Computed values

ReSi contact on Si(110), with interfacial Sc / DFT (r2SCAN) / interfacial energy γ 0.79 J m-2